{"formula": "BeSeTeZn", "sg": "P3m1, #156", "xc": "PBEsol", "average high-frequency dielectric constant": 7.384, "mean phonon thermal conductivity κ_ph at a temperature of 300 K [W/m·K]": 20.94, "in-plane (⊥ c) lattice thermal conductivity at 300 K [W/m·K]": 22.63, "κ_L along the c axis at 300 K [W/m·K]": 17.55, "average κ_L at 300 K (isotopically pure) [W/m·K]": 23.04, "long-wavelength index of refraction (isotropic average)": 2.717}
{"formula": "Ag₃FSe", "sg": "R3, #146", "case": "in the Ag₃SF lattice", "xc": "r2SCAN+D3(BJ)", "remark": "doubtful", "average high-frequency dielectric constant": 7.757, "long-wavelength index of refraction (isotropic average)": 2.785}
{"formula": "InN₄Sc₂Y", "sg": "C2/m, #12", "xc": "PBEsol", "remark": "doubtful", "average high-frequency dielectric constant": 9.711, "long-wavelength index of refraction (isotropic average)": 3.116}
{"formula": "TeZn", "sg": "P4₂/mnm, #136", "xc": "r2SCAN", "average high-frequency dielectric constant": 7.318, "mean phonon thermal conductivity κ_ph at a temperature of 300 K [W/m·K]": 6.050, "in-plane (⊥ c) lattice thermal conductivity at 300 K [W/m·K]": 5.215, "κ_L along the c axis at 300 K [W/m·K]": 7.719, "average κ_L at 300 K (isotopically pure) [W/m·K]": 6.211, "long-wavelength index of refraction (isotropic average)": 2.705, "experiment": "TeZn (F-43m): thermal conductivity = 18 W/(m K) (300 K, lattice part); TeZn (cubic, F-43m): thermal conductivity = 0.18 W/(cm K) (300 K); TeZn (cubic, point group -43m, F-43m): refractive index = 3.01 (single crystal, at 616 nm); TeZn (zincblende, F-43m): electronic permittivity = 7.3"}
{"formula": "S₃Se₂TeZn₆", "sg": "P1, #1", "xc": "PBEsol", "average high-frequency dielectric constant": 7.108, "long-wavelength index of refraction (isotropic average)": 2.666}
{"formula": "MgGa2HfO6", "sg": "R3", "xc": "r2SCAN+D3(BJ)-ATM", "average high-frequency dielectric constant": 3.936, "long-wavelength index of refraction (isotropic average)": 1.984, "extraordinary minus ordinary refractive index": -0.044}
{"formula": "CuRbS", "sg": "I4/mmm, #139", "xc": "PBEsol", "average high-frequency dielectric constant": 3.548, "long-wavelength index of refraction (isotropic average)": 1.883, "extraordinary minus ordinary refractive index": -0.239}
{"formula": "Al2STe2", "sg": "Imm2", "xc": "PBEsol", "average high-frequency dielectric constant": 7.050, "long-wavelength index of refraction (isotropic average)": 2.655}
{"formula": "Rb2LaBiTe3S", "sg": "Pm", "xc": "r2SCAN", "average high-frequency dielectric constant": 6.578, "long-wavelength index of refraction (isotropic average)": 2.565}
{"formula": "Ag₃AlGa₂S₆", "sg": "P31m, #157", "xc": "PBEsol", "remark": "doubtful", "average high-frequency dielectric constant": 9.894, "long-wavelength index of refraction (isotropic average)": 3.146}
{"formula": "H₆NaOsSc", "sg": "F-43m, #216", "xc": "HLE16", "average high-frequency dielectric constant": 6.459, "long-wavelength index of refraction (isotropic average)": 2.542, "extraordinary minus ordinary refractive index": 0.000}
{"formula": "IO₆ScSn", "sg": "P312, #149", "case": "(0001)-plane biaxial strain: +2.4%, cell clamped out of plane", "xc": "PBEsol", "remark": "doubtful", "average high-frequency dielectric constant": 5.684, "long-wavelength index of refraction (isotropic average)": 2.384}
{"formula": "BiMg₄N₆Sb", "sg": "Cm, #8", "xc": "AM05", "remark": "doubtful", "average high-frequency dielectric constant": 6.547, "long-wavelength index of refraction (isotropic average)": 2.559}
{"formula": "β-Al₂O₅Ti", "case": "(100) in-plane biaxial strain of +1.5%", "xc": "r2SCAN+D3(BJ)-ATM", "average high-frequency dielectric constant": 3.859, "long-wavelength index of refraction (isotropic average)": 1.964, "experiment": "unstrained Al2O5Ti (orthorhombic, Cmcm): refractive index = 1.98 (at 589 nm, least principal value)"}
{"formula": "BeTe", "sg": "F-43m", "case": "+6.75% shear strain between [110] and [001]", "xc": "r2SCAN+D3(BJ)-ATM", "average high-frequency dielectric constant": 6.917, "long-wavelength index of refraction (isotropic average)": 2.630, "experiment": "unstrained BeTe (F-43m): refractive index = 2.65 (at 589 nm); unstrained BeTe (zinc blende, F-43m): electronic permittivity = 7 (298 K, infrared reflection)"}
{"formula": "Al₂Se₅", "sg": "I4/m, #87", "xc": "LDA", "average high-frequency dielectric constant": 10.65, "long-wavelength index of refraction (isotropic average)": 3.264}
{"formula": "Ag₂S₂SeSr₂", "sg": "C2/m, #12", "xc": "r2SCAN", "average high-frequency dielectric constant": 6.121, "long-wavelength index of refraction (isotropic average)": 2.474}
{"formula": "GaO₄ScZn", "sg": "R3m, #160", "case": "(0001) in-plane biaxial strain of +0.75%", "xc": "r2SCAN+D3(BJ)-ATM", "average high-frequency dielectric constant": 4.053, "long-wavelength index of refraction (isotropic average)": 2.013, "extraordinary minus ordinary refractive index": -0.033}
{"formula": "Cd₅MgTe₇Zn", "sg": "Cm, #8", "case": "at a pressure of 3 GPa", "xc": "PBEsol", "remark": "doubtful", "average high-frequency dielectric constant": 8.195, "long-wavelength index of refraction (isotropic average)": 2.863}
{"formula": "CsKRb2Br4F4", "sg": "Amm2", "xc": "r2SCAN", "average high-frequency dielectric constant": 2.696, "long-wavelength index of refraction (isotropic average)": 1.642}
{"formula": "Al₂SnTe", "sg": "I-42d, #122", "xc": "LDA", "remark": "doubtful", "average high-frequency dielectric constant": 13.96, "long-wavelength index of refraction (isotropic average)": 3.736}
{"formula": "HfMg₂N₄Ti", "sg": "P2/m, #10", "xc": "PBEsol", "remark": "doubtful", "average high-frequency dielectric constant": 9.989, "long-wavelength index of refraction (isotropic average)": 3.161}
{"formula": "B7NSb6", "sg": "R3", "xc": "r2SCAN+D4", "average high-frequency dielectric constant": 11.82, "long-wavelength index of refraction (isotropic average)": 3.438}
{"formula": "AcKTe₂", "sg": "R-3m, #166", "xc": "AK13", "average high-frequency dielectric constant": 4.445, "long-wavelength index of refraction (isotropic average)": 2.108, "extraordinary minus ordinary refractive index": -0.264}
{"formula": "Al₃C₂GaO₂", "sg": "Fmm2, #42", "case": "-1.6% [010] uniaxial strain", "xc": "AM05", "remark": "doubtful", "average high-frequency dielectric constant": 5.705, "long-wavelength index of refraction (isotropic average)": 2.389}
{"formula": "Al₂In₂S₂SeTe", "sg": "Pm, #6", "xc": "PBEsol", "average high-frequency dielectric constant": 11.23, "long-wavelength index of refraction (isotropic average)": 3.351}
{"formula": "CdMgSe₅Zn₃", "sg": "R3m, #160", "xc": "r2SCAN+D3(BJ)", "average high-frequency dielectric constant": 5.936, "long-wavelength index of refraction (isotropic average)": 2.436}
{"formula": "Bi3Sb3WO12", "sg": "R3", "xc": "PBEsol", "average high-frequency dielectric constant": 6.638, "long-wavelength index of refraction (isotropic average)": 2.576, "extraordinary minus ordinary refractive index": 0.003}
{"formula": "KNaTe", "sg": "F-43m, #216", "xc": "AK13", "average high-frequency dielectric constant": 2.873, "long-wavelength index of refraction (isotropic average)": 1.695, "extraordinary minus ordinary refractive index": 0.000}
{"formula": "InAl4Sb4As", "sg": "Cm", "xc": "PBEsol", "remark": "doubtful", "average high-frequency dielectric constant": 12.66, "long-wavelength index of refraction (isotropic average)": 3.558}
{"formula": "CdB2PbO6", "sg": "R-3", "xc": "GAM", "average high-frequency dielectric constant": 4.218, "long-wavelength index of refraction (isotropic average)": 2.054, "extraordinary minus ordinary refractive index": -0.257}
{"formula": "NaLiCa2AsP", "sg": "Pm", "case": "2 + 2 superlattice", "xc": "PBEsol", "average high-frequency dielectric constant": 6.411, "long-wavelength index of refraction (isotropic average)": 2.532}